Calculated properties

With r2SCAN+rVV10 shifted to the HSE06 gap, we obtain for Cu(C$_{2}$SO$_{4}$F$_{3}$)$_{2}$·4H$_{2}$O in P$\bar{1}$ a n$_{∞}$ of 1.51, an optical permittivity ε$_{opt}$ of 2.28, an index of refraction at 589 nm of 1.52, a long-wavelength birefringence of 0.130, a birefringence (λ = 589 nm) of 0.135 and an Abbe no. of 77.
With r2SCAN+rVV10 shifted to the HSE06 gap, we obtain for Fr$_{2}$SeBr$_{4}$ in I4/mmm a n$_{∞}$ of 1.93, an optical permittivity ε$_{opt}$ of 3.72, an index of refraction at 589 nm of 2.02, a long-wavelength birefringence of 0.408, a birefringence (λ = 589 nm) of 0.510 and an Abbe no. of 12.
Calculations on La2YScO6 in P21/c with r2SCAN shifted to the HSE06 gap yield a n$_{∞}$ of 2.00, an optical permittivity ε$_{opt}$ of 4.01, an index of refraction at 589 nm of 2.04, a long-wavelength birefringence of 0.044, a birefringence (λ = 589 nm) of 0.046 and an Abbe no. of 43.
Measurements on SrSO4 (celestite, Pnma) find a size of the birefringence of 0.009 (single crystal, at 589 nm). Measurements on SrSO4 (orthorhombic) find a refractive index of 1.622 (single value listed). With r2SCAN shifted to the HSE06 gap, we obtain for SrSO$_{4}$ in Cmcm a n$_{∞}$ of 1.59, an optical permittivity ε$_{opt}$ of 2.52, an index of refraction at 589 nm of 1.60, a long-wavelength birefringence of 0.031, a birefringence (λ = 589 nm) of 0.032 and an Abbe no. of 83.
Calculations on VMgO$_{2}$ in Fd$\bar{3}$m with r2SCAN+U shifted to the HSE06 gap yield a n$_{∞}$ of 1.99, an optical permittivity ε$_{opt}$ of 3.98, an index of refraction at 589 nm of 2.04, an Abbe no. of 27, a threshold energy for direct absorption of 1 per micrometer of 3.92 eV and a calculated absorption onset energy minus bandgap of 0.89 eV.
Calculations on Pd$_{3}$Zn$_{2}$O$_{8}$ in C2/m with r2SCAN shifted to the HSE06 gap yield a n$_{∞}$ of 2.68, an optical permittivity ε$_{opt}$ of 7.17, an index of refraction at 589 nm of 2.93, a long-wavelength birefringence of 0.227, a birefringence (λ = 589 nm) of 0.283 and a threshold energy for direct absorption of 1 per micrometer of 2.70 eV.
Calculations on tetragonal Ga1 Na1 Te2 in I4/mcm with r2SCAN+rVV10 shifted to the HSE06 gap yield a n$_{∞}$ of 2.89, an optical permittivity ε$_{opt}$ of 8.36, an index of refraction at 589 nm of 3.45, a long-wavelength birefringence of 0.336, a birefringence (λ = 589 nm) of 0.360 and a threshold energy for direct absorption of 1 per micrometer of 2.17 eV.
Calculations on PuPdNiO$_{6}$ in P$\bar{3}$1c with r2SCAN+U shifted to the HSE06 gap yield a n$_{∞}$ of 2.78, an optical permittivity ε$_{opt}$ of 7.72, an index of refraction at 589 nm of 3.83, a long-wavelength birefringence of 0.426, a birefringence (λ = 589 nm) of 1.471 and a threshold energy for direct absorption of 1 per micrometer of 2.12 eV.
Calculations on NaFr$_{2}$As in P6$_{3}$/mmc with r2SCAN shifted to the HSE06 gap + spin-orbit coupling yield a n$_{∞}$ of 2.90, an optical permittivity ε$_{opt}$ of 8.43, an index of refraction at 589 nm of 2.83, a long-wavelength birefringence of 0.152, a birefringence (λ = 589 nm) of 0.557 and a threshold energy for direct absorption of 1 per micrometer of 0.58 eV.
With r2SCAN shifted to the HSE06 gap, we obtain for Bi$_{2}$LaLi$_{3}$ in P$\bar{3}$m1 a n$_{∞}$ of 3.77, an optical permittivity ε$_{opt}$ of 14.2, an index of refraction at 589 nm of 3.99, a long-wavelength birefringence of 0.032, a birefringence (λ = 589 nm) of 0.447 and a threshold energy for direct absorption of 1 per micrometer of 1.10 eV.
With r2SCAN shifted to the HSE06 gap, we obtain for Ca2CuZn2As3 in P63/mmc a n$_{∞}$ of 3.25, an optical permittivity ε$_{opt}$ of 10.5, an index of refraction at 589 nm of 3.87, a long-wavelength birefringence of 0.143, a birefringence (λ = 589 nm) of 0.265 and a threshold energy for direct absorption of 1 per micrometer of 1.89 eV.
Calculations on LiTlGeF6 in P312 with r2SCAN shifted to the HSE06 gap yield a n$_{∞}$ of 1.53, an optical permittivity ε$_{opt}$ of 2.33, an index of refraction at 589 nm of 1.54, a long-wavelength birefringence of 0.006, a birefringence (λ = 589 nm) of 0.005 and an Abbe no. of 46.
Calculations on NaC2O2 in P21/c with r2SCAN shifted to the HSE06 gap yield a n$_{∞}$ of 1.77, an optical permittivity ε$_{opt}$ of 3.12, an index of refraction at 589 nm of 1.82, a long-wavelength birefringence of 0.383, a birefringence (λ = 589 nm) of 0.435 and an Abbe no. of 17.
With r2SCAN+rVV10 shifted to the HSE06 gap, we obtain for Nd2NI3 in C2/m a n$_{∞}$ of 2.29, an optical permittivity ε$_{opt}$ of 5.23, an index of refraction at 589 nm of 2.44, a long-wavelength birefringence of 0.097, a birefringence (λ = 589 nm) of 0.107 and a threshold energy for direct absorption of 1 per micrometer of 2.27 eV.
Calculations on MgPb$_{2}$Cs$_{3}$F$_{9}$ in P$\bar{3}$m1 with r2SCAN shifted to the HSE06 gap yield a n$_{∞}$ of 1.65, an optical permittivity ε$_{opt}$ of 2.74, an index of refraction at 589 nm of 1.68, a long-wavelength birefringence of 0.006, a birefringence (λ = 589 nm) of 0.007 and an Abbe no. of 40.
With r2SCAN+rVV10 shifted to the HSE06 gap, we obtain for In$_{2}$S$_{5}$ in Cc a n$_{∞}$ of 2.59, an optical permittivity ε$_{opt}$ of 6.70, an index of refraction at 589 nm of 2.86, a long-wavelength birefringence of 0.205, a birefringence (λ = 589 nm) of 0.288 and a threshold energy for direct absorption of 1 per micrometer of 2.04 eV.
With r2SCAN shifted to the HSE06 gap, we obtain for NaLa2OsO6 in P21/c a n$_{∞}$ of 2.15, an optical permittivity ε$_{opt}$ of 4.61, an index of refraction at 589 nm of 2.23, a long-wavelength birefringence of 0.072, a birefringence (λ = 589 nm) of 0.108 and a threshold energy for direct absorption of 1 per micrometer of 2.79 eV.
With r2SCAN+U shifted to the HSE06 gap, we obtain for CrTiP$_{3}$O$_{12}$ in P1 a n$_{∞}$ of 2.53, an optical permittivity ε$_{opt}$ of 6.39, an index of refraction at 589 nm of 1.34, a long-wavelength birefringence of 0.417, a birefringence (λ = 589 nm) of 0.064 and a threshold energy for direct absorption of 1 per micrometer of 1.08 eV.
With r2SCAN+rVV10 shifted to the HSE06 gap, we obtain for Rb2Sc2NpTe6 in C2/m a n$_{∞}$ of 2.69, an optical permittivity ε$_{opt}$ of 7.21, an index of refraction at 589 nm of 3.02, a long-wavelength birefringence of 0.405, a birefringence (λ = 589 nm) of 0.650 and a threshold energy for direct absorption of 1 per micrometer of 1.60 eV.
With r2SCAN+rVV10 shifted to the HSE06 gap, we obtain for YSmGeI$_{2}$ in P3m1 a n$_{∞}$ of 3.39, an optical permittivity ε$_{opt}$ of 11.5, an index of refraction at 589 nm of 2.37, a long-wavelength birefringence of 0.833, a birefringence (λ = 589 nm) of 1.374 and a threshold energy for direct absorption of 1 per micrometer of 0.87 eV.
In experiments on VOSO4(H2O)6 (stanleyite), the refractive index is 1.519 (orthorhombic). Calculations on VO(SO$_{4}$)·6H$_{2}$O in P$\bar{1}$ with r2SCAN+U+rVV10 shifted to the HSE06 gap yield a n$_{∞}$ of 1.56, an optical permittivity ε$_{opt}$ of 2.45, an index of refraction at 589 nm of 1.58, a long-wavelength birefringence of 0.141, a birefringence (λ = 589 nm) of 0.151 and an Abbe no. of 60.
With r2SCAN shifted to the HSE06 gap, we obtain for RbTa(PO4)2 in C2/m a n$_{∞}$ of 1.67, an optical permittivity ε$_{opt}$ of 2.78, an index of refraction at 589 nm of 1.69, a long-wavelength birefringence of 0.023, a birefringence (λ = 589 nm) of 0.026 and an Abbe no. of 37.
Calculations on CsInO2 in Pna21 with r2SCAN shifted to the HSE06 gap yield a n$_{∞}$ of 1.83, an optical permittivity ε$_{opt}$ of 3.34, an index of refraction at 589 nm of 1.88, a long-wavelength birefringence of 0.040, a birefringence (λ = 589 nm) of 0.042 and an Abbe no. of 20.
With r2SCAN+rVV10 shifted to the HSE06 gap, we obtain for AgSrSbSe$_{3}$ in P2$_{1}$/m a n$_{∞}$ of 3.19, an optical permittivity ε$_{opt}$ of 10.1, an index of refraction at 589 nm of 3.94, a long-wavelength birefringence of 0.190, a birefringence (λ = 589 nm) of 0.532 and a threshold energy for direct absorption of 1 per micrometer of 1.54 eV.
With r2SCAN+U shifted to the HSE06 gap, we obtain for Fe$_{2}$La$_{2}$LiPo$_{2}$O$_{12}$ in P3 a n$_{∞}$ of 2.22, an optical permittivity ε$_{opt}$ of 4.91, an index of refraction at 589 nm of 2.31, a long-wavelength birefringence of 0.112, a birefringence (λ = 589 nm) of 0.153 and a threshold energy for direct absorption of 1 per micrometer of 1.33 eV.
Calculations on monoclinic K1 Np1 O5 Zn1 in C2/c with r2SCAN shifted to the HSE06 gap yield a n$_{∞}$ of 2.05, an optical permittivity ε$_{opt}$ of 4.21, an index of refraction at 589 nm of 2.14, a long-wavelength birefringence of 0.034, a birefringence (λ = 589 nm) of 0.035 and an Abbe no. of 14.
Calculations on Bi2Si2O7 in C2/m with r2SCAN shifted to the HSE06 gap yield a n$_{∞}$ of 1.98, an optical permittivity ε$_{opt}$ of 3.91, an index of refraction at 589 nm of 2.02, a long-wavelength birefringence of 0.088, a birefringence (λ = 589 nm) of 0.092 and an Abbe no. of 29.
Calculations on PbC10N2H8Br2 in C2/m with r2SCAN+rVV10 shifted to the HSE06 gap yield a n$_{∞}$ of 1.92, an optical permittivity ε$_{opt}$ of 3.68, an index of refraction at 589 nm of 1.99, a long-wavelength birefringence of 0.261, a birefringence (λ = 589 nm) of 0.287 and an Abbe no. of 16.
Calculations on CrNa$_{3}$K$_{3}$Br$_{8}$ in C2/m with r2SCAN+U+rVV10 shifted to the HSE06 gap yield a n$_{∞}$ of 1.64, an optical permittivity ε$_{opt}$ of 2.69, an index of refraction at 589 nm of 1.67, a long-wavelength birefringence of 0.023, a birefringence (λ = 589 nm) of 0.024 and an Abbe no. of 34.
Calculations on HgCsBr$_{2}$F in P2$_{1}$/m with r2SCAN+rVV10 shifted to the HSE06 gap yield a n$_{∞}$ of 1.88, an optical permittivity ε$_{opt}$ of 3.52, an index of refraction at 589 nm of 1.94, a long-wavelength birefringence of 0.127, a birefringence (λ = 589 nm) of 0.143 and an Abbe no. of 18.
Experiment gives Na2SbF5 (P212121) a refractive index of 1.435 (at 589 nm, least principal value). With r2SCAN shifted to the HSE06 gap, we obtain for Na$_{2}$SbF$_{5}$ in P2$_{1}$2$_{1}$2$_{1}$ a n$_{∞}$ of 1.51, an optical permittivity ε$_{opt}$ of 2.27, an index of refraction at 589 nm of 1.53, a long-wavelength birefringence of 0.049, a birefringence (λ = 589 nm) of 0.053 and an Abbe no. of 39.
With r2SCAN+U shifted to the HSE06 gap, we obtain for Fe12O13 in P1 a n$_{∞}$ of 2.27, an optical permittivity ε$_{opt}$ of 5.14, an index of refraction at 589 nm of 2.52, a long-wavelength birefringence of 0.073, a birefringence (λ = 589 nm) of 0.294 and a threshold energy for direct absorption of 1 per micrometer of 1.89 eV.